DFT results

Crystal, Symmetry, System, Functional, Density of states within about 0.4 eV of the Fermi energy [states/eV per atom], Spin polarization P close to the Fermi level [%], Total magnetization of the cell [μ_B], Largest local magnetic moment (spin contribution) [μ_B]
Ba2RuTaO6, Fm-3m, "Mo substituting for Ta, 1 in 4", revTPSS, 0.266, -60.09, 3.052, 0.755